Simulation summary

HSE06 with r2SCAN's spin-orbit shift predicts that SnS2 on phosphorene (remark: unreliable, as it has next to no gap) has a computed energy gap of phosphorene of 1.554 eV and a computed energy gap of SnS2 of 2.457 eV.

HSE06 with r2SCAN's spin-orbit shift gives monolayer PbFI stacked on monolayer In2Se3-down a computed energy gap of In2Se3-down of 1.504 eV and a computed energy gap of PbFI of 2.774 eV.